Calculated properties

At the PET-OMat-S (machine-learned potential) level, the point defect P_S (site 2 of 2) in ZrPt2S2Te4 (P3m1, #156) (1 of 8 replaced) (remark: doubtful: it includes the strain energy of another functional's geometry) shows a substitution energy of 0.1 eV.